DFT results

We ran HSE06 on La at the Zr position adjacent to N at the O position in zircon (ZrSiO4) (charge 0, spin 1, about Cs symmetry, nucleus: O with 1 Si at 1.61 Å, 1 Zr at 2.16 Å and 1 La at 2.34 Å, 2.76 Å from the atom with the most spin) (remark: the ground state is unsure) and found that its ¹⁷O principal hyperfine coupling constant (smallest in magnitude) is 0.03 MHz, its principal component of A(¹⁷O) with the second-largest magnitude is -0.15 MHz, its ¹⁷O principal hyperfine coupling constant (largest in magnitude) is -3.25 MHz and its core spin-polarisation contribution to A_iso(¹⁷O) is 0.92 MHz.